DFT results

r²SCAN gives intermetallic Au₄Al (#124) (no spin) a heat of formation of -0.14 eV/atom.

r²SCAN gives Y2Ni17 (R-3m) a heat of formation of -0.17 eV/atom.

r²SCAN predicts that Zn₃SeO₆ (#146) has a heat of formation of -1.20 eV/atom.

GGA-PBE predicts that orthorhombic MnCoGe has a heat of formation of -0.17 eV/atom.

HSE predicts that potassium copper phosphide (KCu₂P) (#166) has a heat of formation of -0.30 eV/atom.

DFT-LDA gives CaB₂C₆ (#42) a heat of formation of -0.18 eV/atom.

r²SCAN predicts that monoclinic silver(II) oxide has a heat of formation of -0.16 eV/atom. Experiment gives it a formation enthalpy of -24.3 kJ/mol for Ag2O2 (single crystal, 298 K).

r²SCAN gives calcium iron iridium oxide (Ca₃FeIrO₆) (#167) a heat of formation of -2.32 eV/atom.

GGA-PBE predicts that AgAlSi2S6 (P42/m) has a heat of formation of -0.69 eV/atom.

r²SCAN gives Ba2TaMoO6 (P-3m1) a heat of formation of -2.94 eV/atom.

GGA-PBE predicts that lanthanum beryllium zirconium nitride (LaBeZrN₃) (#63) has a heat of formation of -1.37 eV/atom.

r2SCAN+U+rVV10 gives Fe2OCl4 (C2/m) a heat of formation of -1.15 eV/atom.

r2SCAN+rVV10 gives Th2IrCl2 (P-3m1) a heat of formation of -1.76 eV/atom.

r2SCAN+rVV10 gives zinc thorium selenide (Zn₂ThSe₄) (#66) a heat of formation of -1.25 eV/atom.

r²SCAN predicts that intermetallic LaAuSn (#187) has a heat of formation of -0.91 eV/atom.

r²SCAN predicts that thorium manganese cobalt silicide (Th₃Mn₂Co₂Si₄) (#71) has a heat of formation of -0.62 eV/atom.

r2SCAN+rVV10 predicts that FrPbI3 (Pnma) has a heat of formation of -1.15 eV/atom.

HSEsol gives potassium sodium bismuth chloride (K₂NaBiCl₆) (#225) a heat of formation of -1.63 eV/atom.

GGA-PBE gives intermetallic Mg₂Hf₅W₅Rh₆ (#164) a heat of formation of -0.52 eV/atom.

r²SCAN gives Hf6CuAu (Pm-3) a heat of formation of -0.10 eV/atom.

r²SCAN gives Ta3Co2Be (Fd-3m) a heat of formation of -0.15 eV/atom.

GGA-PBE predicts that B4O5S (C2) has a heat of formation of -2.03 eV/atom.

r2SCAN+rVV10 predicts that potassium strontium iodide (KSrI₃) (#62) has a heat of formation of -1.84 eV/atom.

r2SCAN+rVV10 gives potassium manganese osmium arsenide (K₄Mn₂OsAs₄) (#121) a heat of formation of -0.42 eV/atom.